## bare (110) face of In0.5Ga0.5As, surface As atom (bonded to 2 Ga and In, and to C of the adsorbate; 0.4 Å below the adsorbate-free surface's top heavy atom) beside intact adsorbed hexafluoroacetylacetone (enol), coverage = 0.69/nm2
PBEsol ΔSCF on r2SCAN+rVV10 geometries results
remark: its lab check passed, but had no case like this; the alloy is an ordered stand-in; its calibration, in a metal, may not carry over
binding energy Eb of the arsenic 3d5/2 level with respect to the vacuum level of the surface without adsorbates (calibrated to one measured line): 46.20 eV

## bare (110) face of GaAs, surface As atom (bonded to 3 Ga, and to Al of the adsorbate; 0.2 Å below the adsorbate-free surface's top heavy atom) beside intact adsorbed AlMe2Cl, coverage = 0.74/nm2
r2SCAN ΔSCF on r2SCAN+rVV10 geometries results
remark: its lab check passed, but had no case like this; its calibration, in a metal, may not carry over
binding energy Eb of the arsenic 3d5/2 level with respect to the vacuum level of the surface without adsorbates (calibrated to one measured line): 45.88 eV

## clean p(2×2)-reconstructed Si0.5Ge0.5(100) surface with asymmetric dimers, As atom (bonded to 3 H, and to Si of the surface) of intact adsorbed AsH3, coverage = 0.82/nm2
HSE06 ΔSCF on r2SCAN+rVV10 geometries results
remark: its lab check passed, but had no case like this; one random arrangement of the alloy; its calibration, in a metal, may not carry over; at best metastable, as a reacted form is lower
binding energy Eb of the arsenic 3d5/2 level with respect to the vacuum level of the surface without adsorbates (calibrated to one measured line): 48.51 eV